First-principles data

At the r²SCAN level, trigonal ZnIrTi (P-3m1, no. 164) shows a shear modulus of 60 GPa and a Young's modulus of 164 GPa. According to r²SCAN, tetragonal Ti3Sm2Na2O10 (I4/mmm, no. 139) has a formation energy per atom of -3.26 eV/atom. At the r²SCAN level, the (111) surface of In2AsP (P-4m2) shows a specific surface energy of 0.83 J/m^2. At the derived from HSE06, and from the study of doping limits (r2SCAN, against HSE06's band edges) level, triclinic RuSi4P4 (P1, no. 1) shows a width of the Fermi-level window between the doping limits of 2.01 eV. According to the study of doping limits (r2SCAN+rVV10, against HSE06's band edges), monoclinic Zn2Cd2Te3Se (C2, no. 5) has an n-type doping limit below the conduction band minimum of -0.11 eV and a p-type dopability limit above the valence band edge of -0.37 eV. According to r²SCAN, trigonal Ti8RhLa7Sb8O48(10-10) surface (P312, no. 149) (remark: may be polar) has a specific surface energy of 1.51 J/m^2. According to r²SCAN, tetragonal Zn3Mo (I4/mmm, no. 139) has a calculated density of 8.46 g/cm^3, a decomposition energy ΔE_d (compound minus competing phases) of 271 meV per atom, an E_coh of 2.32 eV/atom and an electronic DOS g(E_F) of 0.47 per eV per atom. At the r2SCAN+rVV10 level, trigonal TiYSbO6 (P312, no. 149) shows a formation energy per atom of -2.90 eV/atom. At the r2SCAN+rVV10 level, Pb6Se5 (C2/m) shows a formation energy per atom of -0.50 eV/atom. According to r²SCAN, tetragonal Ni2CeSi2(1 0 3) surface (I4/mmm, no. 139) has a specific surface energy of 1.43 J/m^2. According to r²SCAN, orthorhombic GaTa4B (Cmcm, no. 63) has a net magnetic moment μ of 0.00 μB per atom. At the r²SCAN level, orthorhombic Cu5PdLa2(0 4 1) surface (Cmcm, no. 63) (remark: perhaps lowered by a distortion) shows a specific surface energy of 1.09 J/m^2.